Within DFT-r2SCAN, SrPt2In [Pmma] is found to have a Vzz(Sr) of -3.36 ×10²¹ V/m², an asymmetry parameter of the electric field gradient at Sr of 0.81, a Sr NQCC (absolute value) of 24.8 MHz, a highest zero-field quadrupole resonance frequency of the Sr nuclei of 3.90 MHz, a Vzz(In) of 15.3 ×10²¹ V/m² and an asymmetry parameter of the electric field gradient at In of 0.00.